BiNiTaO6 (P42nm), at 600 K / r2SCAN+U / phonon thermal conductivity 4.0 W m-1 K-1 / phonon thermal conductivity of the isotopically pure crystal 4.0 W m-1 K-1 / lattice thermal conductivity at a grain size of 100 nm 3.1 W m-1 K-1 / thermal diffusivity α (lattice only) 1.2 mm²/s / heat capacity at constant volume (Cv) 3.22 MJ/(m³ K) / specific-heat-weighted anharmonic phonon linewidth in percent of frequency 4.2